DFT results

When the point defect V_Ag^× (site 1 of 5) in tetragonal Ag12CuIn3 (No. 123) (32-site supercell) is calculated with DFT-r2SCAN, the mean radial shift ⟨Δr⟩ of the defect's first neighbours (negative if inward) is -0.107 Å and the maximum atomic displacement in the host lattice is 0.168 Å.